crystal  symmetry  case  theory  remark  result  lab value
orthorhombic CsPbBr3  #62  +2.4% uniaxial strain along [100], other dimensions held  r2SCAN meta-GGA  without LO-TO splitting  highest optical phonon frequency at Γ 146 cm⁻¹  -
α-SnS  #62  +3% biaxial strain in the (001) plane  QSGW  -  calculated band-gap energy 1.76 eV  unstrained SnS (Pnma): band gap = 1.1 eV
InGaSe3  #9  -  HSE06 hybrid DFT  -  formation energy per atom -0.67 eV atom⁻¹  -
In3N2As  #119  -  GGA-PBEsol  -  DOS within ~0.2 eV of E_F 0.180 states/eV per atom; isotropically averaged Drude plasma energy 1.740 eV; Drude ħω_p (ab-plane component) 1.952 eV; (ρλ)_avg over directions 59.15 10⁻¹⁶ Ω m²; ab-plane ρ × λ 44.38 10⁻¹⁶ Ω m²; out-of-plane (c-axis) ρλ product 176.9 10⁻¹⁶ Ω m²  -
MgZn2O3  #164  -  r2SCAN meta-GGA  -  formation energy per atom -2.05 eV atom⁻¹  -
InGa2AlSb4  P3m1  -  r2SCAN meta-GGA  -  mass density 5.224 g/cm3; mean nearest-neighbour (NN) spacing 2.685 Å; length of lattice vector a 4.403 Å; c-axis lattice parameter 14.55 Å; ⟨d_NN⟩ (Sb site, 4-fold coordination) 2.708 Å  -
Ca3Li2Al  #123  -  GGA-PBEsol  -  K_0 22 GPa  -
ordered Al0.25Ga0.75P  #156  +5.4% shear strain between [0001] and [1-100]  DFT-LDA  without LO-TO splitting  highest optical phonon frequency at Γ 448 cm⁻¹  -
Ge4S2SeTe  #12  -  r2SCAN meta-GGA  doubtful: the gap is so narrow that the bands may be inverted  electron effective mass 0.10 m_0  -
Ba2Br5  Ibam  -  SOGGA  -  DOS within ~0.4 eV of E_F 0.175 states/eV per atom  -
Ba2CuSe3  #71  -  HSE06 hybrid DFT  -  K_0 41 GPa  -
Cu2MgSiS3Te  Cm  -  r2SCAN+rVV10  -  formation energy per atom -0.72 eV atom⁻¹  -